Computed values

When RhPt2CuNi4 [I4/mmm] is calculated with HSE, the magnetic moment per atom is 0.67 μB/atom. We ran HSE on sulfur at the oxygen position (site 2 of 2) in barium tin oxide BaSn₂O₃ [C2/c] (on 1 of 18 sublattice sites) and found that its calculated maximum bandgap in the neighbourhood of the Fermi energy is 1.686 eV and its calculated E_gap (HOMO-LUMO) is 1.686 eV. When the magnesium tin oxide Mg₆SnO₈ [Fm3̄m] is calculated with rSCAN, the E_form is -2.76 eV/atom. We ran PET-OMat-S (machine-learned potential) on intermetallic LaPt₄Ni [P6/mmm] and found that its average volume per atom is 18.0 Å^3/atom. When a neutral zinc vacancy defect in intermetallic Sc₂HfZn₆ [P6/mmm] (27-atom simulation cell, with respect to the elemental phases) is calculated with HSE (remark: doubtful: it includes the strain energy of another functional's geometry), the formation enthalpy is 1.94 eV. We ran r²SCAN on a (010) film of SrAu2AgGe (about 9 Å thick ({100} on the underlying tetragonal axes)) and found that its DOS near E_F (about ±0.2 eV) is 0.405 states/eV per atom. When a neutral V vacancy in Ti5VAu2 [P-4m2] (32-atom cell, from the pure elements) is calculated with vdW-DF-C09 (remark: doubtful: it includes the strain energy of another functional's geometry), the formation enthalpy is 2.64 eV. We ran BEEF-vdW on arsenic at the antimony position in calcium platinum antimonide CaPtSb [Pnma] (with 12.5% arsenic) and found that its DOS near E_F (about ±0.4 eV) is 0.416 states/eV per atom. We ran r²SCAN+SOC on tungsten at the hafnium position in tetragonal HfO₂ (with 25% tungsten) and found that its calculated E_gap (HOMO-LUMO) is 1.739 eV. When a neutral K vacancy (site 1 of 2) in K2PbHfSe4 [P2/m] (32-atom cell, from the pure elements) is calculated with LDA (remark: doubtful: it includes the strain energy of another functional's geometry), the formation enthalpy is 2.68 eV. When TiCu₄SiSe₂Te₄ [Cm] is calculated with LDA (remark: doubtful: it includes the strain energy of another functional's geometry), the energy relative to the composition-weighted average of Cu₂TiSeTe₂ and Cu₂SiSeTe₂ in their Cmc21 forms is 75.65 meV per atom. We ran HSE on the (11-20) surface of RbCoBiCl6 [P312] (6.7 Å film) and found that its CBM depth below vacuum is 3.51 eV. We ran HSE on a neutral Nb-on-Ta antisite in Ta2Nb5 [C2/m] (28-atom cell) and found that its DOS near E_F (about ±0.4 eV) is 1.108 states/eV per atom. When Pu2ZnGa3 [R-3m] is calculated with LDA, the magnetic moment per atom is 1.77 μB/atom. We ran r²SCAN+D3(BJ)-ATM+SOC on intermetallic CaSc₄Ga₅ [P4/mmm] and found that its E_form is -0.63 eV/atom. When intermetallic Ru₄IrCo₅ [P3m1] is calculated with GGA-PBEsol, the DOS near E_F (about ±0.4 eV) is 1.018 states/eV per atom, the spin polarisation near the Fermi level is -21.50 %, the Voigt–Reuss–Hill shear modulus is 147.7 GPa, the Hill Young's modulus E_H is 377.2 GPa, the elastic stiffness constant C11 is 514.0 GPa and the elastic stiffness constant C12 is 189.2 GPa. When an ultrathin sheet of GaIn₅TeSe₅ [Cm] (2 ML) is calculated with rVV10, the energy of cleavage is 0.34 J m-2. We ran HSE on a (101̄0)-oriented surface of lanthanum gold aluminum silicide La₃AuAl₃Si₂ [P6̄2m] (thickness t = 6.2 Å) and found that its calculated band gap is 0.00 eV. When the neutral nitrogen interstitial in platinum nickel germanide PtNi₆Ge [P6̄m2] (supercell size: 24 atoms) is calculated with HSE, the DOS near E_F (about ±0.4 eV) is 0.310 states/eV per atom, the spin polarisation near the Fermi level is -15.06 %, the net spin magnetization integrated over the cell is 10.86 μB and the maximum site-projected spin moment is 0.883 μB. We ran LDA on the francium potassium niobium oxide FrK₂NbO₄ [I4̄2m] and found that its m_h* (harmonic average over directions) is 2.814 m_0. When the (101) surface of BaMn2C2 [I4/mmm] (10.2 Å film) is calculated with optPBE-vdW, the magnetic moment per atom is 0.40 μB/atom. We ran GGA-PBEsol on intermetallic VMnNiGa [F4̄3m] (remark: doubtful: two programs disagree under PBEsol) and found that its refractive index at 589 nm is 5.121 and its Im(ñ) at 589 nm is 3.612. We ran TM on tin at the germanium position (4-fold site) in lanthanum silver zinc germanide La₂AgZn₄Ge₃ [C222] (on 1 of 9 sublattice sites) (remark: doubtful: it includes the strain energy of another functional's geometry) and found that its substitution energy is -0.16 eV. When the (010) surface of Pb3S2Se [P21/m] (6.3 Å film) is calculated with HSE, the calculated band gap is 1.17 eV.